compound & symmetry & system & method & remark & result \\
\hline
RuIrNi2Al4 & No. 166 & - & r²SCAN+rVV10 & - & electronic density of states near the Fermi level (within about 0.2 eV) 0.520 states/eV per atom \\
V3Cr & C2/m & - & r2SCAN meta-GGA & - & volume 12.7 Å^3/atom \\
Co3Ga2Al & No. 123 & (110) face, film 4.0 angstroms in thickness & HSE06 hybrid DFT & - & work function Φ 4.28 eV \\
La2ScAlO6 & No. 148 & - & MACE-MPA-0 (machine-learned potential) & - & Voigt–Reuss–Hill shear modulus 69.50 GPa; Young's modulus (Voigt–Reuss–Hill average) 183.9 GPa; highest Γ-point phonon frequency of the simulation cell 677.9 1/cm; Voigt-Reuss-Hill Poisson ratio ν_VRH 0.323; polycrystalline P-wave velocity 6.638 km s⁻¹; v_t (polycrystal) 3.391 km s⁻¹ \\
In2GaN3 & No. 146 & V_Ga^0 (site 2 of 2), 24-atom supercell, elemental reference states & vdW-DF-cx & doubtful: it includes the strain energy of another functional's geometry & defect formation energy 7.58 eV \\
Ni2CuAl3 & No. 11 & Cu_Ni^0 (site 2 of 2), 24-atom supercell, elemental reference states & vdW-DF2 & doubtful: it includes the strain energy of another functional's geometry & defect formation energy 1.18 eV \\
MnPSe4 & No. 12 & nanosheet, 1L & HSE06 hybrid DFT & - & calculated electronic band gap 0.00 eV \\
In6N5As & No. 157 & As_In^0 (site 1 of 3), 36-atom supercell, elemental reference states & r2SCAN meta-GGA & doubtful & defect formation energy 2.67 eV \\
VPt2SSe5 & Cm & - & rVV10 & - & K_0 45 GPa \\
Ca4SnP & P4/mmm & - & DFT (PBEsol) & - & K_0 39 GPa \\
Sr2Ga2Ge & No. 12 & Sr_i^0, 30-atom supercell, elemental reference states & PET-OMat-S (machine-learned potential) & - & defect formation energy 1.84 eV \\
YSc2Al & No. 123 & Al_Y^0, supercell of 32 atoms & WC & - & electronic density of states near the Fermi level (within about 0.4 eV) 1.231 states/eV per atom \\